Computed values

When Al diffusion along the Σ13 (31-40)[0001] symmetric tilt grain boundary in hcp Ru is calculated with DFT-PBEsol (remark: the same calculation in r2SCAN missed its lab check), the activation energy for diffusion along [0001] (including any defect formation energy) is 2.95 eV, the activation energy for diffusion along [57̄20] (including any defect formation energy) is 3.01 eV, the change in diffusion activation energy from bulk to boundary (direction of lowest activation energy) is -2.08 eV and the minimum Q_gb plus segregation energy, relative to lattice diffusion is -2.88 eV.
When grain boundary diffusion of F along the Σ7 (321)[1̄11] symmetric tilt boundary in fcc Rh is calculated with RPBE (remark: the same calculation in r2SCAN missed its lab check), the activation energy for diffusion along [1̄11] (including any defect formation energy) is 1.22 eV, the activation energy for diffusion along [14̄5] (including any defect formation energy) is 1.67 eV, the change in diffusion activation energy from bulk to boundary (direction of lowest activation energy) is -1.10 eV and the minimum Q_gb plus segregation energy, relative to lattice diffusion is -2.39 eV.
We ran RPBE on Ta diffusion along the fcc Cu Σ3[11̄0](111) STGB (remark: the same calculation in r2SCAN missed its lab check) and found that its activation energy for diffusion along [11̄0] (including any defect formation energy) is 1.71 eV, its activation energy for diffusion along [112̄] (including any defect formation energy) is 1.71 eV, its change in diffusion activation energy from bulk to boundary (direction of lowest activation energy) is -0.05 eV and its minimum Q_gb plus segregation energy, relative to lattice diffusion is -0.07 eV.